Ca₂Rh₄InSn₃ (space group P4̄m2) was studied in r2SCAN, where its average Ca Bader charge equals 1.46 e, its average Rh Bader charge equals -0.99 e, its average In Bader charge equals 0.37 e and its average Sn Bader charge equals 0.23 e. AgSe₃ (space group I4/mmm) was studied in r2SCAN, where its average Ag Bader charge equals 0.41 e and its average Se Bader charge equals -0.14 e. Sr₂Pd₄GaSi₃ (space group P4̄m2) was studied in r2SCAN, where its average Sr Bader charge equals 1.40 e, its average Pd Bader charge equals -0.91 e, its average Ga Bader charge equals 0.30 e and its average Si Bader charge equals 0.18 e. Within r2SCAN+rVV10, C16H22N8NiO10 (space group P-1) is found to have an average Ni Bader charge of 1.37 e, an average C Bader charge of 0.38 e, an average O Bader charge of -1.27 e, an average N Bader charge of -0.46 e and an average H Bader charge of 0.41 e. CdP₁₅ (space group P1̄) was studied in r2SCAN+rVV10, where its average Cd Bader charge equals 0.70 e and its average P Bader charge equals -0.05 e. Rb2Np2S5 (space group Cmce) was studied in r2SCAN+rVV10, where its average Rb Bader charge equals 0.81 e, its average Np Bader charge equals 2.02 e and its average S Bader charge equals -1.13 e. CaMoO₃ (space group P1̄) was studied in r2SCAN+U, where its average Ca Bader charge equals 1.60 e, its average Mo Bader charge equals 2.32 e and its average O Bader charge equals -1.31 e. Ba₃AgBiO₆ (space group R3̄c) was studied in r2SCAN, where its average Ag Bader charge equals 0.53 e, its average Ba Bader charge equals 1.57 e, its average Bi Bader charge equals 2.47 e and its average O Bader charge equals -1.28 e.